DFT results

| Crystal | Symmetry | System | Theory | Result |
|---|---|---|---|---|
| TiSn3O8 | Immm | - | HSE06 | BTE-calculated a-axis lattice thermal conductivity κL at T = 300 K at the HSE06 level 25.98 W m⁻¹ K⁻¹; HSE06-BTE κl ∥ b at 300 K 19.59 W m⁻¹ K⁻¹; κL,c (300 K, BTE, HSE06) 17.27 W m⁻¹ K⁻¹; thermal-conductivity-weighted median phonon mean free path at 300 K from HSE06 BTE calculations 52.3 nm; average isotopically pure lattice thermal conductivity at 300 K (BTE, HSE06) 21.46 W m⁻¹ K⁻¹; fractional four-phonon scattering rate Γ4/Γ_tot of heat-carrying phonons at 300 K from the HSE06 Boltzmann transport equation (BTE) 3.9 % |
| Co4MnTa | P3m1 | - | r2SCAN | G-modulus 71 GPa; Young's modulus 190 GPa |
| Ga4GeSnTe2 | I-42m | wavelength: 248 | HSE06 with independent particles, at long wavelengths | zero-frequency refractive index n(0) from HSE06 bands in the IPA 3.46; static-limit birefringence Δn(0) at the HSE06 independent-particle level 0.052 |
| Cd2RaSb2 | Pnma | temperature: 600, bands: hse06, carriers: electrons, doping: 19 | AMSET without the carriers' screening of phonons (r2SCAN's bands fitted to HSE06's, with spin-orbit coupling) | electron mobility at 600 K (AMSET) 79 cm²/Vs; μe (AMSET, 600 K, second-best axis) 62 cm²/Vs; Fröhlich scattering fraction for electrons in the impurity-free crystal at 600 K 93 %; Fröhlich scattering rate for electrons in the pristine material at 600 K 79.2 per ps; AMSET-calculated mobility at 600 K for an electron concentration of 10¹⁹ cm⁻³ 71 cm²/Vs; electrical conductivity at an electron concentration of 10¹⁹ cm⁻³ and 600 K (AMSET) 115 S/cm |